Computed values

crystal, space group, system, functional, remark, result
VAu, P4/nmm, -, PBEsol, -, magnetic moment 0.20 μB/atom
BiSAt, P2₁/m, +4.5% uniaxial strain along [100], HSE06+D3(BJ), without LO-TO splitting, highest zone-center phonon 260 cm-1
Zn8S3SeTe4, P3m1, -, PET-OMat-S (machine-learned potential), -, formation energy -0.57 eV/atom
CsPbBiF₆, P312, -, PET-MAD-S 1.6 (machine-learned potential), -, lowest optical phonon at the zone centre (negative if imaginary) -80.09 cm⁻¹
LiScC, F-43m, -, r2SCAN, -, formation energy -0.42 eV/atom
anti-CdI2-type Ti2O, P-3m1, +1% uniaxial strain along [1-100], HISS, -, lowest optical phonon at the zone centre (negative if imaginary) 193.3 cm⁻¹
In2GaAlAs2P2, Cm, -, r2SCAN+D3(BJ), doubtful: it includes the strain energy of another functional's geometry, energy of mixing from In2GaAlAs4 and In2GaAlP4 in the Cm structure 3.967 meV/atom
Sr₂BN₂I, R-3m, -, LDA, -, electron effective mass 0.37 m_e